First-principles data

r2SCAN+rVV10 gives Ba6CoSc2Ta3O18 (space group P-3m1) a shear modulus of 109 GPa and a Young's modulus (Y) of 269 GPa.

RPBE against the same mixture relaxed again gives ZrBe2 (space group P6/mmm) (compare: mixture) a RPBE energy relative to the mixture of competing phases of 18 meV atom⁻¹.

r²SCAN gives Be3Sn2P4Se (space group I-4m2) a compression modulus of 80 GPa.

r2SCAN+rVV10 with the gap of HSE06, with independent particles gives K2MgTe2 (space group Ibam) an Im(ñ) of the film at 248 nm of 1.41 and a n_film(248 nm) of 3.16.

r2SCAN, from the Fermi surface gives Sm5Ir3 (space group P4/ncc) a mean plasma energy ħω_p of 1.58 eV.

r2SCAN+U predicts that Sr4Fe4O11 (space group Cmmm) has a shear modulus of 83 GPa and a Young's modulus (Y) of 210 GPa.

r²SCAN gives Mg3Zn5O8 (space group Pmn21) (temperature: 300) a maximum directional lattice thermal conductivity at 300 K from the Boltzmann transport equation with r2SCAN of 29.52 W/(m K), a mean κ_lat at 300 K with no phonon–isotope scattering (r2SCAN phonon BTE) of 25.51 W/(m K), a 4ph scattering rate Γ_4ph normalised by the total rate for heat-carrying modes at 300 K (BTE with r2SCAN force constants) of 8.3 %, a mean free path above which phonons carry half of the heat at 300 K (Boltzmann transport, r²SCAN) of 70.5 nm, a κph,a (300 K, r2SCAN BTE) of 29.52 W/(m K) and a κ_lat,b (300 K, BTE, r2SCAN) of 12.72 W/(m K).

r²SCAN predicts that MgO2 (space group Pbca) (temperature: 300) has a lattice thermal conductivity along the c axis at 300 K (BTE, r2SCAN) of 31.81 W/(m K).

HSE06 predicts that Zn2Te7O16 (space group C2) has a computed minimum direct band gap of 4.43 eV, a computed band gap with SOC of 4.28 eV, a density of 4.99 g/cm^3 and an energy relative to competing phases of 66 meV atom⁻¹.

r²SCAN gives the (0001) surface plane of MgPtO3 (space group R-3) an ionisation energy of 5.86 eV.

r²SCAN gives Cs2LiCu5Se6 (space group P42/nnm) a magnetic moment per atom of 0.00 Bohr magnetons per atom.

r²SCAN gives ZnGaPS (space group P3m1) a magnetic moment per atom of 0.00 Bohr magnetons per atom.